{"compound": "Nb3CuRh2", "space_group": "C2/m, monoclinic", "method": "r²SCAN", "mean atomic volume [Å³/atom]": 15.4}
{"compound": "Hg2MgZn3S6", "space_group": "Cm, monoclinic", "method": "HSE", "calculated band gap [eV]": 1.87}
{"compound": "NbWS4", "space_group": "P2/m, monoclinic", "method": "LDA", "remark": "doubtful: it includes the strain energy of another functional's geometry", "ΔHf [eV/atom]": -0.90}
{"compound": "SnWS4", "space_group": "P-6m2, hexagonal", "method": "RPA@r²SCAN", "ΔHf [eV/atom]": -0.54}
{"compound": "ScLiTe2", "space_group": "R3m, rhombohedral", "method": "B1WC", "calculated lowest direct band-gap energy E_dir [eV]": 2.072}
{"compound": "Mg3Zn2S5", "space_group": "R3m, rhombohedral", "system": "on the lattice of Cd3Zn2S5", "method": "r²SCAN", "frequency of the lowest Γ-point optical mode (negative values denote imaginary frequencies) [cm-1]": 51.06, "average electronic part of the relative permittivity": 4.374, "long-wavelength index of refraction (isotropic average)": 2.091, "birefringence n∥ − n⊥ relative to the optic axis": -0.034}
{"compound": "CaFeC", "space_group": "P4/nmm, tetragonal", "method": "PET-OMat-S (machine-learned potential)", "mean atomic volume [Å³/atom]": 16.4}
{"compound": "Zr3Sn", "space_group": "Cmcm, orthorhombic", "system": "on the lattice of Ti3Sn", "method": "GGA-PBEsol", "frequency of the lowest Γ-point optical mode (negative values denote imaginary frequencies) [cm-1]": 85.55}
{"compound": "MgZrAuPd", "space_group": "F-43m, cubic", "method": "WC", "N(E) within ~0.2 eV of EF [states/eV per atom]": 0.698, "average Fermi velocity [10⁵ m/s]": 4.764}
{"compound": "BaCu2O2", "space_group": "I41/amd", "method": "r²SCAN", "remark": "without LO-TO splitting", "highest-frequency Γ mode without LO–TO splitting [cm-1]": 614}
{"compound": "KLiCu2Br4", "space_group": "I222, orthorhombic", "system": "-0.5% uniaxial strain along [010]", "method": "r²SCAN", "remark": "without LO-TO splitting", "highest-frequency Γ mode without LO–TO splitting [cm-1]": 303}
{"compound": "HgCd4SeTe4", "space_group": "R3m", "method": "r²SCAN50", "mean atomic volume [Å³/atom]": 33.0}
{"compound": "Na2AgPO4", "space_group": "I-42m", "method": "MACE-MPA-0 (machine-learned potential)", "mean atomic volume [Å³/atom]": 14.2}
{"compound": "CV2", "space_group": "P-3m1, trigonal", "system": "+3% uniaxial strain along [0001]", "method": "r²SCAN", "a-axis lattice constant [angstrom]": 2.863, "unit-cell parameter c [angstrom]": 4.637, "crystal density [g cm⁻³]": 5.746, "avg. NN distance rNN [angstrom]": 2.024, "shortest center-to-vertex distance in the V coordination polyhedron [angstrom]": 2.024, "distance from V to its farthest first-shell neighbor [angstrom]": 2.024, "experiment": "unstrained CV2 (Mo2C type, P-3m1): a = 2.9, c = 4.587 Å, density 5.75 g/cm³ (x-ray)"}
{"compound": "RbKCa2Sb2", "space_group": "P4mm, tetragonal", "method": "GGA-PBEsol", "static εr": 12.5}
{"compound": "GaAl3BP5", "space_group": "R3m, rhombohedral", "method": "LDA", "calculated band gap [eV]": 0.93}